Computed values

[r²SCAN] LiI (Fm-3m), Se substituting for I, 1 in 27: substitutional energy = 2.23 eV
[N12] Pd₃AgZn (C2/m, No. 12): density of electronic states g(E) within roughly 0.2 eV on either side of the Fermi level = 0.362 states/eV per atom
[r2SCAN+D3(BJ)-ATM] CsBiO₂ (C2/c, No. 15): calculated widest DOS gap near the Fermi level EF = 2.771 eV, calculated occupied-unoccupied gap = 2.771 eV
[r²SCAN] In₇Sn₂ (P3̄1m, No. 162), Si on the Sn site, 1 out of 6: unit cell dimension a = 5.739 Å, unit cell dimension c = 8.304 Å, avg. dopant–NN distance (12 neighbors) = 3.270 Å, volume change per atom = -1.151 %
[r²SCAN] (1 0 1)-oriented Pd₄Ni surface (I4/mmm, No. 139), 8.1 Å slab: surface energy γ = 1.83 J m-2
[HSE06] In₂Ga₆P₃As₅ (P1, No. 1), neutral In-on-Ga antisite (site 3 of 6), periodic cell with 32 atoms: calculated widest DOS gap near the Fermi level EF = 1.367 eV, calculated occupied-unoccupied gap = 1.367 eV
[HSE06] CrWN2 (R3m) (remark: not the ground state): calculated band gap = 0.00 eV
[LDA] PbGe4O9 (C2), Al substituting for Ge (site 3 of 3), 1 in 8: calculated widest DOS gap near the Fermi level EF = 3.728 eV, calculated occupied-unoccupied gap = 0.000 eV
[r2SCANh] Mg₂Sn₃GeO₆ (Cm, No. 8) (remark: doubtful: it includes the strain energy of another functional's geometry): energy of mixing ΔE_mix (reference states: MgSn₂O₃ and MgGe₂O₃, both in space group C2/m) = -2.110 meV per atom
[r2SCAN+rVV10] SrCu7O12 (Im-3), Fe substituting for Cu (4-fold site), 1 in 14 (remark: doubtful: it includes the strain energy of another functional's geometry): substitutional energy = -2.53 eV
[PBEsol] Hf₂Zr₃CrN₆ (P3̄m1, No. 164), Ti on the Zr site (site 2 of 2), 1 out of 9: density of electronic states g(E) within roughly 0.4 eV on either side of the Fermi level = 0.305 states/eV per atom, spin polarization near the Fermi level = -15.20 %, net spin magnetisation per cell = 5.311 Bohr magnetons, maximum spin magnetic moment on a single atom = 1.776 Bohr magnetons
[r²SCAN] NaGaGeO₄ (I4̄, No. 82), Sn on the Ga site, 1 out of 5: net spin magnetisation per cell = 0.926 Bohr magnetons, maximum spin magnetic moment on a single atom = 0.125 Bohr magnetons
[r²SCAN] (1 0 1)-oriented TaCo₄Al₅ surface (P4/mmm, No. 123), 8.3 Å slab: average nearest-neighbor distance ⟨dNN⟩ = 2.406 Å, slab thickness between the outermost nuclei = 7.641 Å, minimum atomic pair distance r_min = 2.316 Å
[HSEsol] Zr₆Ga₂Al (P6̄2m, No. 189): density of electronic states g(E) within roughly 0.2 eV on either side of the Fermi level = 0.806 states/eV per atom
[r²SCAN] Li₂HgBr₄ (P4̄2m, No. 111), In on the Hg site, 1 out of 4: substitutional energy = -0.34 eV
[MACE-MPA-0 (machine-learned potential)] Cs4AuHCl2 (P2/m), O substituting for Cl (site 1 of 2), 1 in 8: substitutional energy = 1.52 eV
[r2SCAN+D3(BJ)] ZrTiSeTe₃ (Pm, No. 6), In on the Ti site, 1 out of 4: density of electronic states g(E) within roughly 0.4 eV on either side of the Fermi level = 0.280 states/eV per atom
[LDA] Mg₄Sc₆HfZr (I4/mmm, No. 139): E_form = -0.03 eV per atom
[HSE06] Ga₅AlAs₅Sb (Cm, No. 8): calculated widest DOS gap near the Fermi level EF = 1.275 eV, calculated occupied-unoccupied gap = 1.275 eV
[r2SCAN+SOC] (0 1 0)-oriented HfPd₆Zn₅ surface (Cmmm, No. 65), 12.0 Å slab: calculated band gap = 0.00 eV
[PBEsol] Ti3Pt2PdZn2Al (Amm2), (010) surface, 6.4 Å film: workfunction = 4.46 eV
[LDA] CdZn₅SSe₅ (P3m1, No. 156), In on the Zn site (site 1 of 5), 1 out of 15 (remark: doubtful: the moment doesn't fit the electron count, so bands are partly filled on this k-mesh): net spin magnetisation per cell = 0.875 Bohr magnetons, maximum spin magnetic moment on a single atom = 0.292 Bohr magnetons
[r²SCAN] Hg4SiSe6 (Cc), neutral Se vacancy (site 4 of 6), 44-atom cell, from the pure elements: energy of formation = 1.22 eV
[LDA] MgCu₃Zn₉ (P1̄, No. 2), neutral Cu-site vacancy (next to 10 Zn), periodic cell with 26 atoms: density of electronic states g(E) within roughly 0.4 eV on either side of the Fermi level = 0.252 states/eV per atom